Computed values

Q: What does r2SCAN+rVV10 give for one CH4 molecule in vitreous GeS2 (at the transition state in the bottleneck of one simulation cell, centered 2.28 Å from the nearest atom of the unperturbed glass, shortest contact H···S 2.67 Å) (remark: a learned potential made the glass; what the saddle joins is unconfirmed; the barrier is only a lower bound for its path; one of the path's saddles is unconfirmed, so the barrier may be too low)?
A: The harmonic wavenumber of the guest with the glass held still (7th highest mode) is 1320 cm-1, the harmonic wavenumber of the guest with the glass held still (8th highest mode) is 1310 cm-1, the harmonic wavenumber of the guest with the glass held still (9th highest mode) is 1300 cm-1, the harmonic wavenumber of the guest with the glass held still (10th highest mode) is 340 cm-1, the harmonic wavenumber of the guest with the glass held still (11th highest mode) is 320 cm-1 and the harmonic wavenumber of the guest with the glass held still (12th highest mode) is 230 cm-1.